With ωB97M-V//r²SCAN+rVV10, we obtain for adsorbed NH on hydroxylated anatase-TiO2(001), 4.7 terminal OH/nm² (coverage 0.78 per nm², reacted: NH2 (with H from the surface, on O)) (remark: not checked against measurements; the real surface's reconstruction is left out; other products may be lower) an adsorption energy with surface reaction, referenced to the gas-phase molecule (exothermic negative) of -2.11 eV.
Calculations on an O atom (bonded to 1 Ga and 3 Zn at 1.83 to 2.30 Å) in melt-quenched amorphous InGaZnO4 (quench rate 3 K/ps) (pristine, quenched model 8) with r²SCAN with semicore states (remark: such values missed their lab check; a learned potential made the glass) yield a C_Q(¹⁷O) of 3.05 MHz.
With r²SCAN on r²SCAN+rVV10 geometries, we obtain for an O atom (bonded to C, and to 2 Mo of the surface) of intact adsorbed RuCpEt(CO)2 on clean Mo(110) (adsorbate coverage of 0.89 per nm²) a Bader charge on O in the ground state of -1.17 e, a Bader atomic charge q(O) in the core-hole final state, hole charge counted of -0.77 e and a Bader electron gain ΔN of the adsorbate in response to core ionization (overestimates the transferred charge) of 0.81.
Calculations on a hydrogen interstitial neighboring an yttrium-on-hafnium substitution in HfZrO4 (Pc) (polar orthorhombic polymorph, Hf/Zr ordered in alternate (001) layers, net charge 0, local symmetry C1) with PBEsol at r²SCAN's lattice yield a bond length r(H–O) in the defect centre of 0.991 Å and a H···O distance from the defect H atom to the nearest acceptor it points toward of 1.912 Å.